Calculated properties

crystal; space group; functional; mean density of states in a window of roughly ±0.4 eV centred on EF [states/eV per atom]
Ni₁₀PbSiAs₂; I4/mmm, tetragonal; OFR2; 0.571